Sn4SSeTe2 [R-3m] (at 6 GPa) was studied in r²SCAN, where its lowest optical phonon at the zone centre (negative if imaginary) equals 46.93 cm⁻¹.
Within r²SCAN, Be2HgZnTe4 [P3m1] is found to have a mean electron effective mass of 0.15 electron masses.